DFT results

## (101) face of α-cristobalite (SiO₂) bearing 4.9 single silanols (≡Si–OH) per square nanometre, reaction O-H* + SiH2Me2 → O-SiHMe2* + H2 (first ligand exchange), A_cell = 1.63 nm²
r²SCAN+rVV10 results
remark: charges from the smooth valence density
Bader charge of the reacting O atom at the transition state: -1.52 e
Bader charge of the reacting Si atom at the transition state: 2.76 e